## BAs [F-43m], 30° Shockley partial, Burgers vector 1/6⟨112⟩, line along ⟨110⟩, glide plane (111), core structure: glide set, with its core atoms paired along the line, dipole array with cores 16 Å apart
DFT-r2SCAN results
remark: the same calculation in HSE06 missed its lab check
highest occupied level relative to the bulk VBM, over both cores (bulk band gap 1.4 eV): 0.11 eV
lowest unoccupied state above the bulk valence band maximum, over both dislocation cores, for a bulk band gap of 1.4 eV: 0.70 eV

## bare monoclinic ZrO2(-111), Cl atom (bonded to 2 Zr of the surface) of reacted Cl2 (split into Cl (on O) and Cl (on Zr)), coverage 0.75 per nm²
HSE06 ΔSCF on r2SCAN+rVV10 geometries results
remark: its lab check passed, but had no case like this; other products may be lower
Cl 2p3/2 BE (vs. E_vac of the adsorbate-free surface, one-point calibration to experiment): 203.25 eV

## Cl/Al(100) with 18.9 Cl atoms nm⁻² adsorbed on the originally clean surface, reaction 1/2 Cl2(g) → Cl(surface), 1.27 nm² cell
rev-vdW-DF2//r2SCAN+rVV10 results
remark: r2SCAN+rVV10 missed its lab check; a rebuilt layer, which a real surface needn't reach
mean differential reaction energy over the range from zero to this coverage: -2.11 eV
mean energy change of the reaction on going from 12.6 nm⁻² to this coverage: -1.88 eV

## Zn₂SnO₄ [P4₁22], indium at the zinc position, on the 4a site with 6 O neighbours at a mean 2.13 Å, with the pure elements as reservoirs
rev-vdW-DF2 with HSE06 band edges results
remark: not checked against measurements
defect formation enthalpy with the Fermi energy at midgap: -0.80 eV
ground-state defect charge for EF − EV = Eg/2: 1 e